formula	symmetry	functional	remark	formation energy [eV/atom]
Sb2AsP9	P1	MS0	doubtful: it includes the strain energy of another functional's geometry	0.18